Calculated properties

DFT-LDA gives a neutral Te vacancy (site 5 of 6) in Cd7STe6 (space group R3m) (42-atom cell, from the pure elements) (remark: doubtful: it includes the strain energy of another functional's geometry) a formation energy of 2.99 eV.
MACE-MPA-0 (machine-learned potential) gives a neutral carbon monovacancy (V_C) in CrHfCN (space group Cm) (32-atom cell, μi = μi(pure element)) a formation energy of 0.68 eV.
r2SCAN+D3(BJ) predicts that a neutral O interstitial in Ac2O3 (space group P-3m1) (30-atom cell, Ac-rich) (remark: doubtful: it includes the strain energy of another functional's geometry) has a formation energy of 6.21 eV.
PET-OMat-S (machine-learned potential) gives a neutral Sc-on-Zn antisite in ScHfZn2 (space group P4/mmm) (32-atom cell, from the pure elements) a formation energy of 1.63 eV.
HSE predicts that a neutral sulfur monovacancy (V_S) (site 3 of 3) in WMoS3Te (space group R3m) (24-atom cell, μi = μi(pure element)) (remark: doubtful: it includes the strain energy of another functional's geometry) has a formation energy of 3.62 eV.
GGA-PBEsol gives the neutral fluorine interstitial (F_i) in LaNiO6At (space group P312) (27-atom cell, μi = μi(pure element)) a formation energy of -1.56 eV.
HSE predicts that a neutral bismuth monovacancy (V_Bi) in Y3As2Bi (space group P-3m1) (24-atom cell, μi = μi(pure element)) (remark: doubtful: it includes the strain energy of another functional's geometry) has a formation energy of 2.52 eV.
MACE-MPA-0 (machine-learned potential) predicts that the neutral oxygen interstitial (O_i) in ThP2S6 (space group P42/m) (36-atom cell, μi = μi(pure element)) (remark: doubtful) has a formation energy of -2.50 eV.
GAM predicts that neutral copper on the magnesium site (Cu_Mg) in Mg2YCu9 (space group C2/m) (36-atom cell, μi = μi(pure element)) (remark: doubtful: it includes the strain energy of another functional's geometry) has a formation energy of 0.30 eV.
DFT-LDA gives a neutral Mg vacancy (next to 9 Mg and 3 Y) in Mg5Y (space group R32) (24-atom cell, Mg-rich) (remark: doubtful: it includes the strain energy of another functional's geometry) a formation energy of 1.34 eV.
GGA-PBEsol gives a neutral sulfur monovacancy (V_S) (site 2 of 2) in Y8As3PS4 (space group R-3m) (32-atom cell, μi = μi(pure element)) a formation energy of 4.47 eV.
rVV10 gives neutral germanium on the selenium site (Ge_Se) (site 2 of 7) in SnGe7Se7Te (space group Pm) (32-atom cell, μi = μi(pure element)) a formation energy of 1.99 eV.
DFT-LDA predicts that a neutral vanadium monovacancy (v_V) (8-fold site) in V3O7 (space group Pmmn) (oxygen-rich, 40 atoms/cell) (remark: doubtful: it includes the strain energy of another functional's geometry) has a formation energy of -0.26 eV.
SOGGA11 predicts that a neutral silicon monovacancy (V_Si) in Ge6SiC (space group R3m) (32-atom cell, μi = μi(pure element)) (remark: doubtful: it includes the strain energy of another functional's geometry) has a formation energy of 3.16 eV.
PET-MAD-S 1.6 (machine-learned potential) predicts that a neutral phosphorus monovacancy (V_P) in SrBe2P2 (space group I4/mmm) (25-atom cell, μi = μi(pure element)) has a formation energy of 3.29 eV.
MACE-MPA-0+D3(BJ) (machine-learned potential) gives a neutral gallium self-interstitial (Ga_i) in Ga4TeSe3 (space group P21/m) (32-atom cell, μi = μi(pure element)) a formation energy of 0.72 eV.